Computed values

At the DFT-PBE level, trigonal GeSiCSn [P3m1] shows an electronic density of states near the Fermi level (within about 0.2 eV) of 0.066 states/eV per atom. According to DFT (LDA), trigonal MoTaS3Se [P3m1] (biaxial ε∥ = +2%, (0001) plane) has an electronic density of states near the Fermi level (within about 0.2 eV) of 0.434 states/eV per atom. According to DFT-PBE, rhombohedral KAsF6 [R-3] (remark: doubtful) has a hole effective mass (harmonic mean over directions) of 8.498 m_0. According to DFT-PBE, HfPtGe2 [Pmn21] has a ΔHf of -0.5 eV/atom. According to PET-OMat-S (machine-learned potential), monoclinic Sn6SSe3Te2 [C2/m] (biaxial ε∥ = +2.4%, (001) plane) has a V/N of 30 Å^3/atom. According to DFT-PBE, trigonal Mn2STe [P3m1] (remark: doubtful) has an electronic density of states near the Fermi level (within about 0.2 eV) of 0.138 states/eV per atom. At the MACE-MPA-0 (machine-learned potential) level, Co2IrNiAs2 [P-62m] shows a V/N of 13 Å^3/atom. At the HSE06@PBE level, monoclinic SnAl6ZnN8 [Pm] (-4.5% strain along the [010] axis, no transverse cell relaxation) shows a calculated Eg^dir of 3.557 eV. At the PBE+D3(BJ) level, trigonal NbSeTe [P3m1] (biaxial ε∥ = -2.4%, (0001) plane) shows an a-axis lattice constant of 3.438 Å, a c of 26.02 Å, a density of 7.469 g cm⁻³, a mean nearest-neighbour distance of 2.662 Å, a smallest first-neighbour distance of selenium of 2.582 Å and a longest Se–neighbour distance in the first coordination sphere of 2.604 Å. According to PET-OMAD-S (machine-learned potential), Hf3Ti2N5 [R-3m] (-2% uniaxial strain along [0001]) has an energy difference ΔE with respect to the unstrained lattice of 3.526 meV atom⁻¹ and a uniaxial stress (tension positive) of -5.409 GPa. At the DFT-PBEsol level, orthorhombic GaYN2 [Pmc21] (keeping the InGaN2 lattice) shows a mean nearest-neighbour distance of 1.981 Å and an Y-site bond length averaged over the 4 nearest neighbours of 2.201 Å. According to DFT-r2SCAN, tetragonal ZrHfCaBaO6 [I-4] has a V/N of 14 Å^3/atom. At the HSE06@PBE level, hexagonal AlInN2 [P-6m2] (pressurized to 16 GPa) shows a calculated Eg^dir of 2.954 eV. Measurements on Al0.5In0.5N (alloy, wurtzite, P63mc) find an optical gap of 2.56 eV (film, sputtered on sapphire, degenerate n-type 10^20-10^21 cm-3, Burstein-Moss shifted). At the DFT-r2SCAN level, hexagonal CrRuCN [P63mc] (pressurized to 5 GPa) shows a V/N of 9 Å^3/atom. According to GLLB-SC, monoclinic Cs2PNO6 [Pm] (biaxial ε∥ = +2%, (100) plane) (remark: doubtful) has an electron band mass of 4.97 m_0. At the DFT-HSE06 level, tetragonal TiAlPbLaO6 [P42/mmc] (biaxial ε∥ = -2%, (001) plane) shows a calculated energy gap of 3.3 eV. According to rSCAN, cubic Ag8S [F-43m] (remark: doubtful: it includes the strain energy of another functional's geometry) has a ΔHf of 0.3 eV/atom. At the PBE+U level, tetragonal CrMoCa2O6 [P4/mmm] shows a ΔHf of -2.7 eV/atom. At the r2SCANh level, Sb5AsSe3Te3 [P3m1] (remark: doubtful: the step to a band edge, which was taken from another method's bands, may not hold here) shows a calculated Eg^dir of 0.282 eV. According to MACE-MPA-0 (machine-learned potential), tetragonal CoCe2O4 [I4/mmm] (remark: without LO-TO splitting) has a highest Γ-point phonon frequency of 629 cm⁻¹. At the DFT (LDA) level, MoCrS4 [P-6m2] (+2.4% biaxial strain in the (0001) plane, other dimensions held) (remark: without LO-TO splitting) shows a highest Γ-point phonon frequency of 488 cm⁻¹. At the LDA (VWN) level, fluorite TiO2 shows a hole effective mass (harmonic mean over directions) of 0.575 m_0. Measurements on TiO2 (anatase, I41/amd) find a hole mass of 0.8 m_e (298 K). According to optB88-vdW, trigonal Pt2NbSe6 [P-3m1] (+5.4% [1-100]/[0001] shear strain) has an electronic density of states near the Fermi level (within about 0.2 eV) of 0.367 states/eV per atom. At the LAK level, monoclinic NiPt2PdSi4 [Pm] shows an electronic density of states near the Fermi level (within about 0.2 eV) of 0.256 states/eV per atom. According to DFT-PBEsol, HfWN2 [P-6m2] has an electronic density of states near the Fermi level (within about 0.2 eV) of 0.294 states/eV per atom. According to PBE+D3(BJ), InGaTe2 [P-6m2] (+0.8% biaxial strain in the (0001) plane) has an a-axis lattice constant of 4.215 Å, a c of 17.04 Å, a density of 5.571 g cm⁻³, a mean nearest-neighbour distance of 2.695 Å, a smallest first-neighbour distance of tellurium of 2.720 Å and a longest Te–neighbour distance in the first coordination sphere of 2.832 Å. At the DFT-PBE level, rhombohedral Ni6Pd [R-3] (+2.25% [1-100]/[0001] shear strain) shows a net spin moment of 0.6 μB per atom. At the DFT-PBE level, WMo3Se5Te3 [P3m1] (remark: doubtful: the gap is so narrow that the bands may be inverted) shows a hole effective mass (harmonic mean over directions) of 1.256 m_0. At the HSEsol level, a 2D slab of InI (-1.6% equibiaxial in-plane strain) shows a calculated Eg^dir of 2.540 eV. At the MACE-MPA-0 (machine-learned potential) level, orthorhombic AlGa3Ti4 [Pmmm] (remark: without LO-TO splitting) shows a highest Γ-point phonon frequency of 303 cm⁻¹. At the r2SCANh level, LiGaO2 [P63/mmc] shows a calculated Eg^dir of 4.155 eV. In the lab, LiGaO2 (Pna21) shows a band gap of 5.2 eV. At the DFT-PBEsol level, InGa2BN4 [Cm] shows a ΔHf of -0.3 eV/atom.